Ga2Al3P5 [C2], (100) surface, 17.3 Å film by HSE → computed minimum direct energy gap 1.687 eV
Pb3S2Se [Immm, orthorhombic] by HSEsol+SOC → computed minimum direct energy gap 0.230 eV